Computed values

An H atom (neighbours Ga at 1.63 Å (which has 4 O), In at 2.24 Å (5 O); nearest O at 2.49 and 2.52 Å) at an O vacancy holding one H (charge -1; as H on metal; the missing O was bonded to 2 Ga and 1 Zn; nearest metals In at 2.0 Å, In at 2.1 Å, In at 2.4 Å, Ga at 2.8 Å and Ga at 3.5 Å) in glassy InGaZnO4 was studied in LAK on r2SCAN geometries (remark: such values missed their lab check, which had only other elements; a learned potential made the glass; it may ionize in a larger cell; metals trap two of the electrons, and in HSE06 such forms are almost never as stable as charge +1), where its quadrupole coupling C_Q of ²H equals 0.050 MHz and its field-gradient asymmetry η equals 0.28.
bcc Mo(111) with one adsorbed F atom per cell (155 Å² surface cell) was studied in r2SCAN meta-GGA (remark: not checked against measurements), where its fraction of reflected electrons that keep their in-plane wavevector equals 0.83 and its fraction of electrons reflected into another band equals 0.48.
The Cr(Si) defect in low quartz (silica) (charge +1, spin 1/2, about C2 symmetry, nucleus: Si with 4 O at 1.59 to 1.69 Å, 3.15 Å from the atom with the most spin, mean of 2 alike) was studied in HSE06 hybrid DFT (remark: the isotropic part lacks core polarization), where its principal ²⁹Si hyperfine value (smallest in size) equals -10.0 MHz, its principal ²⁹Si hyperfine value (middle in size) equals -10.3 MHz and its principal ²⁹Si hyperfine value (largest in size) equals -13.6 MHz.
(cyclopentadienyl)tris(dimethylamido)hafnium adsorbed on a full inhibitor layer of butylamine (bound by BuNH2 → C4H11N*; 1.7 per nm²) on amorphous Si3N4 with surface densities of 4.3 NH2 and 4.3 NH per nm² (1.16 nm² cell) was studied in r2SCAN+rVV10 (remark: one patch of a glass that a learned potential made; the slab has a lower form), where its shortest distance from the molecule's C to the surface's H equals 2.47 Å, its height of the precursor's Hf above the undisturbed layer's top heavy atom equals 1.0 Å and its net Bader charge of the adsorbed molecule equals -0.01 e.
Within RPBE ΔSCF on r2SCAN+rVV10 geometries, a Cl atom (bonded to W, and to Ru of the surface; one of 2 alike) of intact adsorbed WCl5 on clean Ru(0001) surface (coverage 0.99 per nm²) (remark: its lab check passed, but had no case like this; at best metastable, as a reacted form is lower) is found to have a core-level Cl 2p3/2 binding energy (from the Fermi level, calibrated to one measured line) of 198.92 eV.
The reaction O-H* + BuCHCH2 → O-(BuCHCH2·H)* (BuCHCH2 = 1-hexene) on amorphous HfO2 with 6.7 OH/nm² (1.19 nm² cell, gas at 10 Pa) was studied in transition-state theory on optB88-vdW//r2SCAN+rVV10 (remark: r2SCAN+rVV10 missed its lab check on sticking probabilities; includes a surface proton's move; one patch of a glass that a learned potential made), where its log10 of the reverse rate constant in s⁻¹ (250 °C) equals 0.3.
Within HISS, a nearest-neighbor Ni(i)–S(Si) pair in silicon (Si) (net spin 1 μB at charge +1 and 0 μB at charge 0, in a metastable form at charge +1) (remark: it has rearranged away from the named sites; such values missed their lab check) is found to have a vertical emission energy if radiative (electron capture at charge +1) of 0.36 eV, a vertical photoionization energy (electron release from charge 0) of 0.89 eV, a vertical emission energy if radiative (hole capture at charge 0) of 0.53 eV and a vertical photoionization energy (hole release from charge +1) of 1.06 eV.
zirconium-doped wurtzite AlN (18.8% of the cation sites) with 6.25% compensating cation vacancies (stress-free, one quasi-random Al36Zr9N48 cell) was studied in DFT-LDA (remark: the same calculation in r2SCAN+rVV10 missed its lab check), where its electromechanical coupling kt² equals 12.0 %.
Within harmonic transition-state theory on rev-vdW-DF2, the reaction Zn(C2H5)* + H* → Zn* + C2H6* on Ir(111) (remark: this method missed its lab check on barriers) is found to have a log10 of the forward rate constant in s⁻¹ (200 °C, per site at unit coverages) of 1.8, a log10 of the forward rate constant in s⁻¹ (300 °C, per site at unit coverages) of 3.6, a log10 of the forward rate constant in s⁻¹ (400 °C, per site at unit coverages) of 4.9 and a log10 of the backward rate constant in s⁻¹ (300 °C, per site at unit coverages) of 3.5.
The band of the O-H stretch of hydrogen-bonded OH bonded to two Al (one mode per cell) at the reacting site before the step O-H* + Hf(OMe)4 → O-Hf(OMe)3* + MeOH on hydroxylated α-Al2O3(0001), with 15.3 bridging OH per nm² (1.4 nm² cell) was studied in r2SCAN+rVV10 (remark: such values missed their lab check in r2SCAN+rVV10), where its harmonic wavenumber equals 3584 cm-1 and its harmonic wavenumber with D in place of H equals 2609 cm-1.